Computed values

With r2SCAN, we obtain for crystalline WAlN2 on ZrO2, interfacial oxygen 7 nm⁻² (remark: a learned potential made the glass; this method failed its lab check) an effective metal work function of 4.378 eV. With r2SCAN with HSE06 band edges, we obtain for crystalline MoNi on HfO2, interfacial oxygen 7 nm⁻² (remark: a learned potential made the glass; doubtful) a hole Schottky barrier of 2.939 eV. Calculations on a Ni (001) coating on C (0001) (graphite type) with r2SCAN+rVV10 yield an interfacial separation of 1.99 Å. With r2SCAN+rVV10, we obtain for tetragonal MnIr (112) on top of cubic MgPd (110) an interface separation energy of 3.02 J/m2, a shortest film–substrate distance of 2.54 Å and a ΔΦ (film relative to the substrate) of 0.11 eV.